Calculated properties

r2SCAN-D4//ωB97X-D3(BJ) run on the gas-phase protolysis Cu(acac)2 + CH3CH(CH3)OH → Cu(CH3CH(CH3)O)(acac) + Hacac, Hacac: acetylacetone (enol), acac: acetylacetonate (remark: the same calculation in ωB97M-V missed its lab check on transition metals' reaction enthalpies) finished: molar reaction enthalpy ΔrH at T = 298 K = 89.6 kJ mol⁻¹
PBE0-D3(BJ)//ωB97X-D3(BJ) run on the gas-phase silylation Sn(N(CH3)2)4 + SiH4 → Sn(N(CH3)2)3(SiH3) + HN(CH3)2 (remark: not checked against measurements) finished: molar reaction enthalpy ΔrH at T = 298 K = -31.6 kJ mol⁻¹
ωB97M-V//ωB97X-D3(BJ) run on the gas-phase protolysis WO(OH)Cl3 + H2O → WO(OH)2Cl2 + HCl (remark: this method missed its lab check on transition metals' reaction enthalpies) finished: molar reaction enthalpy ΔrH at T = 298 K = -9.2 kJ mol⁻¹, Gibbs free energy of the products relative to the reactants at 100 °C and 1 bar = -6.0 kJ mol⁻¹, Gibbs free energy of the products relative to the reactants at 200 °C and 1 bar = -5.6 kJ mol⁻¹, Gibbs free energy of the products relative to the reactants at 300 °C and 1 bar = -5.4 kJ mol⁻¹, Gibbs free energy of the products relative to the reactants at 400 °C and 1 bar = -5.3 kJ mol⁻¹
PBE0-D3(BJ)//ωB97X-D3(BJ) run on B(CH₃)₃ + N₂H₄ → B(CH₃)₂(NHNH₂) + CH₄ (gas-phase protonolysis) finished: molar reaction enthalpy ΔrH at T = 298 K = -136.0 kJ mol⁻¹
CCSD(T)//ωB97X-D3(BJ) run on gas-phase ligand-exchange reaction RhCl₃ + BBr₃ → RhBrCl₂ + BBr₂Cl (remark: not checked against measurements; a ground state's spin is unsure) finished: molar reaction enthalpy ΔrH at T = 298 K = -36.8 kJ mol⁻¹
PBE0-D3(BJ)//ωB97X-D3(BJ) run on gas-phase reaction MoO2(acac)2 + SiH3NHSiH3 → MoO(N(SiH3)2)(acac)2(OH), second reactant: a molecular model of an imide bridge; surface modeled: silicon nitride; acac: acetylacetonate (remark: not checked against measurements) finished: molar reaction enthalpy ΔrH at T = 298 K = 27.6 kJ mol⁻¹
PBE0-D3(BJ)//ωB97X-D3(BJ) run on gas-phase ligand exchange SiH₂F₂ + SiH₄ → SiH₃F + SiH₃F (remark: not checked against measurements) finished: molar reaction enthalpy ΔrH at T = 298 K = 27.7 kJ mol⁻¹
PBE0-D3(BJ)//ωB97X-D3(BJ) run on Al(C₂H₅)₂(CH₃O) + CH₃OH → Al(C₂H₅)(CH₃O)₂ + C₂H₆ (gas-phase protonolysis) finished: molar reaction enthalpy ΔrH at T = 298 K = -141.0 kJ mol⁻¹